Crystal & Symmetry & Theory & Colour CIELAB (L*) & Colour CIELAB (a*) & Colour CIELAB (b*) & Colour CIELAB (C*) \\
\hline
Mg3NbPd4 & P4/mmm & DFT (r2SCAN) & 82 & -4 & 6 & 7 \\